Computed values

A scandium atom occupying a tungsten lattice site (ScW) in 2H-WTe2 (1/8 substitution) was studied in rVV10, where its calculated occupied-unoccupied gap equals 0.000 eV.
Within PBEsol, a neutral iodine vacancy defect (VI) in a sheet of CoTeI (supercell of 36 atoms) is found to have a calculated occupied-unoccupied gap of 0.077 eV.
A neutral molybdenum vacancy defect (VMo) (site 3 of 3) in ordered W0.25Mo0.75S0.5Te1.5 (#8) (supercell of 24 atoms) was studied in rev-vdW-DF2, where its calculated occupied-unoccupied gap equals 0.000 eV.
Within HSE06, a nitrogen atom occupying an oxygen lattice site (NO) in ReOCl4 (#79) (1/5 substitution) is found to have a calculated occupied-unoccupied gap of 1.018 eV, a net spin magnetic moment per cell of 4 μB and a maximum local spin moment of 0.426 μB.
A germanium atom occupying an oxygen lattice site (GeO) in B1 CaO (6.25% Ge doping) was studied in TM, where its calculated occupied-unoccupied gap equals 0.000 eV.
ordered In0.5Ga0.375Al0.125Sb (#6) was studied in PBEsol, where its calculated occupied-unoccupied gap equals 0.000 eV.
A bromine atom occupying an oxygen lattice site (Br_O) (site 4 of 4) in TiVO4 (#11) (1/16 substitution) was studied in HSE06, where its calculated occupied-unoccupied gap equals 2.146 eV, its net spin magnetic moment per cell equals 5 μB and its maximum local spin moment equals 1.544 μB.
An antimony atom occupying a cobalt lattice site (SbCo) in Mn2CoAl (#216) (1/8 substitution) was studied in PBEsol (remark: doubtful), where its calculated occupied-unoccupied gap equals 0.000 eV.
Within LAK, a neutral S vacancy (next to 4 Pb and 2 Sn) in PbCdSn2S4 (Pm) (32-atom cell) is found to have a calculated occupied-unoccupied gap of 0.229 eV.
Within sX-LDA, an iron atom occupying a molybdenum lattice site (FeMo) (site 1 of 2) in Mo2SnS6 (#156) (1/8 substitution) (remark: doubtful: the moment doesn't fit the electron count, so bands are partly filled on this k-mesh) is found to have a calculated occupied-unoccupied gap of 0.000 eV, a net spin magnetic moment per cell of 2.501 μB and a maximum local spin moment of 4.109 μB.
Within HSE06+D3(BJ), a lead atom occupying an antimony lattice site (PbSb) (site 3 of 3) in Sb2Se (#164) (1/24 substitution) is found to have a calculated occupied-unoccupied gap of 0.000 eV.
Within r²SCAN, a fluorine atom occupying an oxygen lattice site (FO) (site 1 of 4) in LaLuNb2O8 (#3) (1/16 substitution) (remark: doubtful: the cells may differ in a second way, such as a distortion that only some of them made, so their differences needn't come from the stated change) is found to have a calculated occupied-unoccupied gap of 0.206 eV.
β-MoSi2 was studied in optB86b-vdW+SOC, where its calculated occupied-unoccupied gap equals 0.045 eV.
Within HSE06, a neutral Nb interstitial in Ta2Nb6AsP7 (Pm) (32-atom cell) is found to have a calculated occupied-unoccupied gap of 0.000 eV.
Within DD-r²SCANH, a neutral strontium vacancy defect (VSr) in Sr2CuF6 (#64) (supercell of 36 atoms) is found to have a calculated occupied-unoccupied gap of 3.626 eV and a maximum local spin moment of 0.869 μB.
A titanium atom occupying a tantalum lattice site (Ti_Ta) in TaNb2VN4 (#25) (1/4 substitution) was studied in PBEsol, where its calculated occupied-unoccupied gap equals 0.000 eV.
A neutral arsenic vacancy defect (VAs) in ordered NbAs0.25P0.75 (#7) (supercell of 32 atoms) was studied in optPBE-vdW (remark: doubtful), where its calculated occupied-unoccupied gap equals 0.000 eV.
A silicon atom occupying a phosphorus lattice site (SiP) (site 1 of 2) in ordered MgSnP1.5As0.5 (#5) (1/12 substitution) was studied in HSE06, where its calculated occupied-unoccupied gap equals 0.660 eV, its net spin magnetic moment per cell equals 1 μB and its maximum local spin moment equals 0.219 μB.
Within HSE06, a phosphorus atom occupying a tellurium lattice site (PTe) in In4BiTe2 (#141) (1/8 substitution) is found to have a calculated occupied-unoccupied gap of 0.000 eV.
Within LDA, In6GaAs3Sb4 (P1) is found to have a calculated occupied-unoccupied gap of 0.000 eV.
Pb2Sn2S3Se (Pm) was studied in HSE06, where its calculated occupied-unoccupied gap equals 0.180 eV.
F substituting for O (next to 1 P) in Y2VPO8 (I-4m2) (1 in 24) was studied in DD-r²SCANH, where its calculated occupied-unoccupied gap equals 3.267 eV, its net spin magnetic moment per cell equals 1 μB and its maximum local spin moment equals 0.793 μB.
Within LDA, ordered Ga0.625Al0.375Sb (#8) is found to have a calculated occupied-unoccupied gap of 0.195 eV.
Within CAM-B3LYP, a neutral zinc vacancy defect (VZn) (site 3 of 4) in ordered Mg0.5Zn0.5S0.875Se0.125 (#6) (supercell of 32 atoms) is found to have a calculated occupied-unoccupied gap of 3.176 eV, a net spin magnetic moment per cell of 2 μB and a maximum local spin moment of 0.463 μB.
A bromine atom occupying a sulfur lattice site (BrS) in Cu2ZnGeS2Te2 (#5) (1/8 substitution) was studied in r²SCAN+D3(BJ), where its calculated occupied-unoccupied gap equals 0.045 eV.
Within HSE12s, a manganese atom occupying a sodium lattice site (MnNa) in juangodoyite Na2CuC2O6 (#14) (1/8 substitution) is found to have a calculated occupied-unoccupied gap of 1.108 eV, a net spin magnetic moment per cell of 8 μB and a maximum local spin moment of 4.489 μB.
Pb7SnS8 (I4/mmm) was studied in LDA, where its calculated occupied-unoccupied gap equals 0.000 eV.
Within rVV10, a boron atom occupying an antimony lattice site (BSb) (site 1 of 2) in GeSb2Te4 (#160) (1/8 substitution) is found to have a calculated occupied-unoccupied gap of 0.111 eV.
Within HSE06, a scandium atom occupying a molybdenum lattice site (ScMo) (10-fold site) in ordered W0.5Mo0.5STe (#25) (1/4 substitution) is found to have a calculated occupied-unoccupied gap of 0.000 eV.
Within GW (G0W0@r²SCAN), a neutral oxygen vacancy defect (VO) in H6Cu3ZnO6Cl2 (#164) (supercell of 36 atoms) is found to have a calculated occupied-unoccupied gap of 2.372 eV.
Ga5NP2As2 (#44) was studied in SOGGA, where its calculated occupied-unoccupied gap equals 0.000 eV.
InAsS (#11) was studied in HSE06, where its calculated occupied-unoccupied gap equals 0.000 eV.